First-principles data

| Formula | Symmetry | Method | Shear modulus (Hill average) [GPa] | Young's modulus (Hill average) [GPa] | Elastic constant C11 [GPa] | Elastic constant C12 [GPa] | Elastic constant C13 [GPa] | Elastic constant C33 [GPa] |
|---|---|---|---|---|---|---|---|---|
| MnFeNi6 | P4/mmm, No. 123 | PET-OMat-S (machine-learned potential) | 92.95 | 236.1 | 243.8 | 134.1 | 135.4 | 244.0 |